DFT (r2SCAN) predicts that Rb2In2PbSn in P4mm has a lattice constant a of 4.955 Å, a lattice constant c of 8.946 Å, a density of 5.492 g/cm³, a mean distance to the nearest neighbour of 3.279 Å and a mean distance from Rb to its 9 nearest neighbours of 3.842 Å.
PET-MAD-S 1.6 (machine-learned potential) predicts that GaAlSb₂ in #160 (biaxially strained by -1.2% in the (0001) plane) has an energy relative to the unstrained cell of 2.884 meV/atom and a mean in-plane stress, positive in tension of -1.347 GPa.
r2SCAN+rVV10 gives Rb₂AuF₅ in #123 a computed smallest direct gap of 0.561 eV.
DFT-PBEsol gives Cr3N in P6322 (-4.5% biaxial strain in the (0001) plane, other dimensions held) a density of states within about 0.2 eV of the Fermi level of 0.826 states/eV per atom, an energy relative to the unstrained cell of 97.10 meV/atom and a mean in-plane stress, positive in tension of -39.30 GPa.
PET-OMAD-S (machine-learned potential) gives VAl₅ in #182 a shear modulus (Hill average) of 79.24 GPa, a Young's modulus (Hill average) of 194.7 GPa, an elastic constant C11 of 208.7 GPa, an elastic constant C12 of 65.23 GPa, an elastic constant C13 of 75.00 GPa and an elastic constant C33 of 228.9 GPa.
DFT-PBEsol predicts that TiRh5 in Cmmm (+1% uniaxial strain along [001]) (remark: without LO-TO splitting) has a highest zone-center phonon frequency of 260 cm⁻¹.
DFT-PBEsol gives dititanium carbide in #164 a resistivity from phonons at 300 K (in the basal plane) of 17.84 μΩ cm, a resistivity from phonons at 300 K (along c) of 38.55 μΩ cm, an electron-phonon coupling constant λ of 0.245 and an electrons' mean free path at 300 K of 7.213 nm.
DFT (LDA) predicts that BeHgS₂ in #115 has a computed smallest direct gap of 1.121 eV.